First-principles data

Task: estimate the DFT (PBEsol) result for Ca2InGaP2 (P4mm) (at 3 GPa) (remark: without LO-TO splitting).
Answer: highest Γ-point phonon frequency 366 cm^-1

Task: estimate the PET-OMat-S (machine-learned potential) result for tetragonal Ca1 In5 Pt1 (P4/mmm, no. 123) (remark: without LO-TO splitting).
Answer: highest Γ-point phonon frequency 182 cm^-1

Task: estimate the PET-OMat-S (machine-learned potential) result for orthorhombic La1 Mo1 N3 (Ama2, no. 40) (remark: without LO-TO splitting).
Answer: highest Γ-point phonon frequency 880 cm^-1

Q: What does hybrid DFT (HSE06) give for rhombohedral Al1 Ga2 In2 N5 (R-3m, no. 166) (in the unit cell of Sc2In2AlN5) (remark: without LO-TO splitting)?
A: The highest Γ-point phonon frequency is 637 cm^-1.

Q: What does DFT (PBEsol) give for tetragonal F5 Fr2 Zn1 (P4/mmm, no. 123) (+2% strain along the [110] axis, no transverse cell relaxation) (remark: without LO-TO splitting)?
A: The highest Γ-point phonon frequency is 453 cm^-1.

Q: What does hybrid DFT (HSE06) give for trigonal C1 Si3 (P-3m1, no. 164) (ε_[11-20] = +2%, uniaxial) (remark: without LO-TO splitting)?
A: The highest Γ-point phonon frequency is 775 cm^-1.

Q: What does HSE12s give for tetragonal Rh1 Sn2 (I4/mcm, no. 140) (remark: without LO-TO splitting)?
A: The highest Γ-point phonon frequency is 237 cm^-1.

Task: estimate the SevenNet-0 (machine-learned potential) result for L21 NbRu2Al (remark: without LO-TO splitting).
Answer: highest Γ-point phonon frequency 261 cm^-1

Task: estimate the DFT (PBEsol) result for trigonal Ag1 I6 La1 Li2 (P-3m1, no. 164) (remark: without LO-TO splitting).
Answer: highest Γ-point phonon frequency 315 cm^-1

Task: estimate the EAM (force field) result for tetragonal Al2 Co2 Ti1 (I4/mmm, no. 139) (P = 4 GPa) (remark: without LO-TO splitting).
Answer: highest Γ-point phonon frequency 320 cm^-1

Task: estimate the DFT (r2SCAN) result for monoclinic F6 Mg1 Sn1 (C2/m, no. 12) (remark: without LO-TO splitting).
Answer: highest Γ-point phonon frequency 642 cm^-1

Task: estimate the DFT (r2SCAN) result for tetragonal Mg1 Pd3 Ti2 (P4/mmm, no. 123) (remark: without LO-TO splitting).
Answer: highest Γ-point phonon frequency 268 cm^-1

Task: estimate the PBEsol+D3 result for cubic Na1 P1 Sr1 (F-43m, no. 216) (remark: without LO-TO splitting).
Answer: highest Γ-point phonon frequency 214 cm^-1

Q: What does SevenNet-l3i5 (machine-learned potential) give for trigonal Au1 In1 Sb1 (P3m1, no. 156) (remark: without LO-TO splitting)?
A: The highest Γ-point phonon frequency is 114 cm^-1.

Task: estimate the DFT (PBEsol) result for AgMg2AlO4 (I-42m) (remark: without LO-TO splitting).
Answer: highest Γ-point phonon frequency 721 cm^-1

Q: What does DFT (r2SCAN) give for monoclinic Cs2 S3 Si1 (C2/m, no. 12) (ε_[010] = -2.25%, uniaxial) (remark: without LO-TO splitting)?
A: The highest Γ-point phonon frequency is 583 cm^-1.